RPBE on rescaled r2SCAN geometries gives a free-standing 0.66 nm thick (111) film of Rh (Fm-3m) (3 atomic layers, with 8 N atoms/nm² adsorbed in an ordered layer on the top face) (remark: functionals differ widely on its moments) a largest atomic magnetic moment of 0.00 μB.

RPBE on rescaled r2SCAN geometries predicts that a freestanding 1.09 nm thick membrane with (110) surface orientation, made of iridium (Fm-3m, no. 225) (8-layer slab) (remark: a lower magnetic state may have been missed; functionals differ widely on its moments) has a largest atomic magnetic moment of 0.00 μB.

DFT (r2SCAN) predicts that an unsupported Ø 0.79 nm nanowire with [111] axial orientation, made of titanium(III) nitride (Fm-3m, no. 225) (38-atom Ti19N19 repeat unit) (remark: magnetic here, unlike the bulk, perhaps spuriously) has a largest atomic magnetic moment of 0.42 μB, a lowest atomic magnetic moment (negative if opposed to the largest) of -0.02 μB and a net sum of the atomic magnetic moments (per 38-atom cell) of 4.00 μB.

PBEsol on rescaled r2SCAN geometries gives a freestanding 1.1 nm thick membrane with (11-20) surface orientation, made of osmium (P63/mmc, no. 194) (8-layer slab) (remark: the relaxation wasn't fully converged; functionals differ widely on its moments) a largest atomic magnetic moment of 0.00 μB.

PBEsol on rescaled r2SCAN geometries predicts that a free-standing 0.66 nm thick (100) film of CoSi (P213) (12 atomic layers, both faces Co/Si-terminated and cut 0.87 Å above the next Co/Si layer, with 5.2 O atoms/nm² adsorbed in an ordered layer on the top face) has a largest atomic magnetic moment of 0.56 μB, a lowest atomic magnetic moment (negative if opposed to the largest) of -0.01 μB and a net sum of the atomic magnetic moments (per 13-atom cell) of 1.56 μB.

PBEsol on rescaled r2SCAN geometries predicts that an unsupported Ø 0.81 nm nanowire with [111] axial orientation, made of ruthenium monoaluminide (Pm-3m, no. 221) (20-atom Al10Ru10 repeat unit) (remark: functionals differ widely on its moments) has a largest atomic magnetic moment of 0.00 μB.